Q: What does DD-PBE0 on HSE06 geometries give for the Sc–Mg complex (Sc_Si–Mg_Si) in 4H-SiC (4H polytype, q = +1, S = 2, h and k sites of the Si sublattice, near-Cs symmetry) (remark: such values missed their lab check; the ground state is unsure; not corrected for spin contamination; values under 150 MHz may be the supercell's)?
A: The axial ZFS DSS from the spin-spin interaction alone is -353 MHz and the spin-spin ZFS parameter abs(ESS) is 77 MHz.